Simulation summary

Compound; System; Functional; Remark; Result
interstitial H in amorphous In-Ga-Zn oxide (In:Ga:Zn = 4:1:1); 174-atom sample no. 2; r2SCAN + transition-state theory; "a learned potential made the glass; the activation energy is too high, to judge by measurements"; log10(D [cm²/s]) (q = +1, T = 100 °C) -16.0
H interstitial in 1:1:4 (In:Ga:Zn) amorphous In-Ga-Zn oxide; 156-atom cell, configuration 1; HSE06 + transition-state theory with r2SCAN prefactors; "a learned potential made the glass; the activation energy is too high, to judge by measurements"; "log10(D [cm²/s]) (q = +1, T = 100 °C) -15.4; log10(D [cm²/s]) (q = +1, T = 200 °C) -12.5; log10(D [cm²/s]) (q = +1, T = 300 °C) -10.5"
H_i in a-SnO2; 156-atom cell, configuration 4; HISS + transition-state theory with r2SCAN prefactors; "a learned potential made the glass; the activation energy is too high, to judge by measurements on In-Ga-Zn oxides"; "log10(D [cm²/s]) (q = +1, T = 100 °C) -17.7; log10(D [cm²/s]) (q = +1, T = 200 °C) -14.4; log10(D [cm²/s]) (q = +1, T = 300 °C) -12.3; log10(D [cm²/s]) (q = +1, T = 400 °C) -10.9"
interstitial H in amorphous In2O3; 180-atom sample no. 2; HISS + transition-state theory with r2SCAN prefactors; "a learned potential made the glass; the activation energy is too high, to judge by measurements"; "log10(D [cm²/s]) (q = +1, T = 100 °C) -17.9; log10(D [cm²/s]) (q = +1, T = 200 °C) -14.5"